Calculated properties

[r2SCAN+rVV10] AlMe2Cl adsorbed on bare Ge(100), with buckled dimers (p(2×2)), coverage 0.78 × 10¹⁴ cm⁻², molecular state (remark: at best metastable, as a reacted form is lower in r2SCAN+rVV10): shortest bond from adsorbate Al to surface Ge = 2.56 Å, shortest bond from adsorbate Cl to surface Ge = 2.42 Å, largest change in Al-Cl bond length on adsorption = 0.255 Å, largest change in Al-C bond length on adsorption = 0.025 Å